[r2SCAN on HSE06 geometries] monoclinic ZrO2 (P21/c), La on Zr's site, charge +2, spin 3/2, about C1 symmetry, nucleus: Zr with 7 O at 2.03 to 2.33 Å, 9.43 Å from the atom with the most spin (remark: a lower, rearranged state exists; the isotropic part lacks core polarization; in a test radical the isotropic part was over 25% off the all-electron value): Zr-91 spin-dipolar hyperfine constant A_dip (A∥ = A_iso + 2A_dip) = -1.48 MHz